Calculated properties

MgTi₂Zr in P4mm; r²SCAN; ρ(300 K) 64.4 μΩ·cm
Zr₄CN₃ in Pm; r²SCAN; ρ(300 K) 68.5 μΩ·cm
AlPtNiZn in I-4m2; PBEsol; ρ(300 K) 5.1 μΩ·cm
ScPd₂Cu in I4/mmm; r²SCAN; ρ(300 K) 7.4 μΩ·cm
LuAlSi2 in P-3m1; PBEsol; ρ(300 K) 22.8 μΩ·cm
Ca₃Si₅ in P-62m; PBEsol; ρ(300 K) 61.8 μΩ·cm
SrNiCuSi in P6₃mc; r²SCAN; ρ(300 K) 11.8 μΩ·cm
TaNbSi₃C₅ in P3m1, at 1.5 GPa; r²SCAN; ρ(300 K) 167.7 μΩ·cm
TaZrVN₃ in P-6, on the lattice of TaNbVN3; r²SCAN; ρ(300 K) 49.4 μΩ·cm
ScHf₂N₂ in Immm, on the lattice of ScTi2N2; PBEsol; ρ(300 K) 27.2 μΩ·cm
ZrTaB₄ in Immm; r²SCAN; ρ(300 K) 7.2 μΩ·cm
C54-titanium disilicide, +1.6% biaxial strain in the (100) plane; r²SCAN; ρ(300 K) 12.7 μΩ·cm; vs observed: TiSi2 (Fddd): resistivity 18 μΩ cm (bulk material, depends strongly on preparation)
BaCaMg₂In₂ in P-3m1; r²SCAN; ρ(300 K) 40.2 μΩ·cm
Ni₂CuAl in Pmmm; r²SCAN; ρ(300 K) 5.7 μΩ·cm
Ti₃BC₃ in P4/mmm, on the lattice of Sc3BC3; PBEsol; ρ(300 K) 57.7 μΩ·cm
CaIr2SiP in I4mm, on the lattice of CaCo2SiP; r²SCAN; ρ(300 K) 15.3 μΩ·cm
Hf2TaCN2 in I4/mmm; r²SCAN; ρ(300 K) 21.2 μΩ·cm
Ti₂TaW₃ in P3m1; r²SCAN; ρ(300 K) 19.2 μΩ·cm
NiCu₃ in Cmmm; PBEsol; ρ(300 K) 2.9 μΩ·cm; vs observed: Cu0.75Ni0.25 (alloy, Fm-3m): resistivity 30.6 μΩ cm (polycrystal, 293 K, annealed, nominal composition)
α-aluminum, -3.6% uniaxial strain along [111], other dimensions held; r²SCAN; ρ(300 K) 1.8 μΩ·cm; vs observed: unstrained Al (fcc, Fm-3m): resistivity 2.7 μΩ cm (bulk)
Ag3Te2 in P-3m1; PBEsol; ρ(300 K) 29.6 μΩ·cm
Y₃IrCu₂Al₃ in P-62m; PBEsol; ρ(300 K) 89.6 μΩ·cm
Hf₂CCd in R3m, on the lattice of Hf2CSn; r²SCAN; ρ(300 K) 34.2 μΩ·cm
Ta₂Co in I4/mcm; r²SCAN; ρ(300 K) 48.5 μΩ·cm